At the r2SCAN level, an O atom (bonded to 2 Ga and 1 Zn; 2.79 Å from the defect) at interstitial H (charge -1; as H on metal; nearest metals Ga at 1.6 Å, Ga at 2.3 Å, In at 2.5 Å, Ga at 3.0 Å and Ga at 3.2 Å) in a-InGaZnO4 cooled at a rate of 270 × 10¹² K/s (remark: not checked against measurements; a learned potential made the glass; usually not the lowest form at this charge; without the cell's charged background, about 0.2 eV higher per unit of positive charge; with the core hole its sign may differ) shows an initial-state O 1s core-level shift (CLS) from the mean O binding energy in the defect-free film of -0.01 eV and an initial-state O 1s core-level shift (CLS) from the same atom's binding energy in the pristine structure of -0.12 eV.